r²SCAN predicts that the Ca-Zn-Al compound CaZn3Al2 (P6/mmm, No. 191) has an average Bader volume per Ca atom of 14.5 Å³, an average Bader volume per Zn atom of 21.6 Å³ and an average Bader volume per Al atom of 13.8 Å³.

r2SCAN+rVV10 predicts that Cs3NaTh2Te6 (cesium sodium thorium telluride) (C2/m, No. 12) has an average Bader volume per Cs atom of 40.9 Å³, an average Bader volume per Na atom of 10.9 Å³, an average Bader volume per Th atom of 24.7 Å³ and an average Bader volume per Te atom of 52.9 Å³.

r²SCAN predicts that the Zr-Rh-In compound Zr6RhIn (R-3, No. 148) has an average Bader volume per Zr atom of 19.2 Å³, an average Bader volume per Rh atom of 28.6 Å³ and an average Bader volume per In atom of 28.0 Å³.

r2SCAN+rVV10 gives TlPdUSe3 (thallium palladium uranium selenide) (Cmcm, No. 63) an average Bader volume per Tl atom of 28.4 Å³, an average Bader volume per Pd atom of 19.2 Å³, an average Bader volume per U atom of 19.6 Å³ and an average Bader volume per Se atom of 27.8 Å³.

r²SCAN predicts that the Li-Gd-Pt compound LiGdPt4 (F-43m, No. 216) has an average Bader volume per Li atom of 3.9 Å³, an average Bader volume per Gd atom of 16.7 Å³ and an average Bader volume per Pt atom of 21.5 Å³.

r²SCAN predicts that Y2Ni3PdSi4 (yttrium nickel palladium silicide) (P-4m2, No. 115) has an average Bader volume per Y atom of 14.3 Å³, an average Bader volume per Ni atom of 14.8 Å³, an average Bader volume per Pd atom of 18.9 Å³ and an average Bader volume per Si atom of 14.9 Å³.

r²SCAN gives La2Pd4ZnAs3 (lanthanum palladium zinc arsenide) (P-4m2, No. 115) an average Bader volume per La atom of 21.7 Å³, an average Bader volume per Pd atom of 19.2 Å³, an average Bader volume per Zn atom of 14.4 Å³ and an average Bader volume per As atom of 19.8 Å³.

r²SCAN predicts that the Zr-W-Mn compound Zr3WMn8 (P1, No. 1) has an average Bader volume per Zr atom of 15.0 Å³, an average Bader volume per W atom of 21.9 Å³ and an average Bader volume per Mn atom of 15.2 Å³.

r²SCAN predicts that Ca2Cu2Zn3 (C2/m) has an average Bader volume per Ca atom of 15.0 Å³, an average Bader volume per Cu atom of 19.9 Å³ and an average Bader volume per Zn atom of 20.7 Å³.

r²SCAN predicts that GdRe4Si2 (gadolinium rhenium silicide) (Pnnm, No. 58) has an average Bader volume per Gd atom of 15.6 Å³, an average Bader volume per Re atom of 17.6 Å³ and an average Bader volume per Si atom of 13.2 Å³.

r²SCAN gives the Ni-Rh compound NiRh3 (I4/mmm, No. 139) an average Bader volume per Ni atom of 10.3 Å³ and an average Bader volume per Rh atom of 14.0 Å³.

r²SCAN gives Pd5Cu2Al (Pbam) an average Bader volume per Pd atom of 16.6 Å³, an average Bader volume per Cu atom of 11.1 Å³ and an average Bader volume per Al atom of 5.6 Å³.

r2SCAN+rVV10 gives CsAtCl2 (R-3m, No. 166) an average Bader volume per Cs atom of 37.2 Å³, an average Bader volume per At atom of 41.8 Å³ and an average Bader volume per Cl atom of 31.4 Å³.

r²SCAN gives TaV4Mn5 (P4/mmm) an average Bader volume per Ta atom of 17.3 Å³, an average Bader volume per V atom of 11.5 Å³ and an average Bader volume per Mn atom of 14.6 Å³.

r2SCAN+rVV10 gives Ta4WSe10 (tantalum tungsten selenide) (Cm, No. 8) an average Bader volume per Ta atom of 13.7 Å³, an average Bader volume per W atom of 15.2 Å³ and an average Bader volume per Se atom of 25.8 Å³.

r²SCAN predicts that ScCoAs (P21/m) has an average Bader volume per Sc atom of 10.6 Å³, an average Bader volume per Co atom of 13.7 Å³ and an average Bader volume per As atom of 20.9 Å³.

r²SCAN gives AuScSnS3 (gold scandium tin sulfide) (Pnma, No. 62) an average Bader volume per Au atom of 24.7 Å³, an average Bader volume per Sc atom of 10.4 Å³, an average Bader volume per Sn atom of 20.8 Å³ and an average Bader volume per S atom of 26.0 Å³.

r²SCAN gives MnSc2Se2S2 (Cm) an average Bader volume per Mn atom of 12.1 Å³, an average Bader volume per Sc atom of 10.4 Å³, an average Bader volume per Se atom of 31.0 Å³ and an average Bader volume per S atom of 28.2 Å³.

r²SCAN predicts that TiV3S8 (titanium vanadium sulfide) (P63mc, No. 186) has an average Bader volume per Ti atom of 8.8 Å³, an average Bader volume per V atom of 8.8 Å³ and an average Bader volume per S atom of 23.1 Å³.

r²SCAN predicts that SrBi4Ti4O15 (strontium bismuth titanium oxide) (Cmc21, No. 36) has an average Bader volume per Sr atom of 15.0 Å³, an average Bader volume per Bi atom of 18.0 Å³, an average Bader volume per Ti atom of 7.0 Å³ and an average Bader volume per O atom of 12.8 Å³.

r²SCAN predicts that the Pu-Ga compound PuGa2 (P6/mmm, No. 191) has an average Bader volume per Pu atom of 21.8 Å³ and an average Bader volume per Ga atom of 19.6 Å³.

r²SCAN predicts that Ni16GeP5 (P-1, No. 2) has an average Bader volume per Ni atom of 10.1 Å³, an average Bader volume per Ge atom of 12.4 Å³ and an average Bader volume per P atom of 12.2 Å³.

r2SCAN+rVV10 predicts that Bi2Cu2ScO4S2 (I4/mmm) has an average Bader volume per Bi atom of 19.2 Å³, an average Bader volume per Cu atom of 11.7 Å³, an average Bader volume per Sc atom of 8.6 Å³, an average Bader volume per O atom of 12.6 Å³ and an average Bader volume per S atom of 22.2 Å³.

r²SCAN gives Ba3ScTe2O9 (P-3m1, No. 164) an average Bader volume per Ba atom of 22.7 Å³, an average Bader volume per Sc atom of 8.4 Å³, an average Bader volume per Te atom of 11.9 Å³ and an average Bader volume per O atom of 13.8 Å³.

r2SCAN+rVV10 predicts that C10H10CoN12O2 (P21/c, No. 14) has an average Bader volume per Co atom of 9.4 Å³, an average Bader volume per C atom of 8.8 Å³, an average Bader volume per O atom of 17.6 Å³, an average Bader volume per N atom of 13.5 Å³ and an average Bader volume per H atom of 4.3 Å³.

r²SCAN predicts that Cu3InTiS4 (P21/m) has an average Bader volume per Cu atom of 12.8 Å³, an average Bader volume per In atom of 32.5 Å³, an average Bader volume per Ti atom of 9.9 Å³ and an average Bader volume per S atom of 26.9 Å³.

r²SCAN predicts that the Ca-Ni-Zn compound CaNiZn2 (Cmcm, No. 63) has an average Bader volume per Ca atom of 14.5 Å³, an average Bader volume per Ni atom of 17.6 Å³ and an average Bader volume per Zn atom of 19.8 Å³.

r²SCAN gives the Y-Mg-Rh-Pd compound Y3Mg3RhPd2 (P-62m, No. 189) an average Bader volume per Y atom of 17.2 Å³, an average Bader volume per Mg atom of 7.8 Å³, an average Bader volume per Rh atom of 43.2 Å³ and an average Bader volume per Pd atom of 37.0 Å³.

r2SCAN+rVV10 predicts that C18H8B2N4O4 (P-1, No. 2) has an average Bader volume per C atom of 9.8 Å³, an average Bader volume per H atom of 6.5 Å³, an average Bader volume per B atom of 5.4 Å³, an average Bader volume per O atom of 16.5 Å³ and an average Bader volume per N atom of 21.4 Å³.

r2SCAN+rVV10 gives KHg2Br4 (P1) an average Bader volume per K atom of 22.1 Å³, an average Bader volume per Hg atom of 26.8 Å³ and an average Bader volume per Br atom of 38.2 Å³.

r2SCAN+U gives Sr2MnWO6 (strontium manganese tungsten oxide) (P21/c, No. 14) an average Bader volume per Sr atom of 16.0 Å³, an average Bader volume per Mn atom of 9.4 Å³, an average Bader volume per W atom of 8.4 Å³ and an average Bader volume per O atom of 13.3 Å³.

r2SCAN+rVV10 predicts that C16H16Cl2N4O6 (P-1, No. 2) has an average Bader volume per C atom of 9.1 Å³, an average Bader volume per H atom of 3.9 Å³, an average Bader volume per O atom of 17.9 Å³, an average Bader volume per N atom of 14.3 Å³ and an average Bader volume per Cl atom of 34.4 Å³.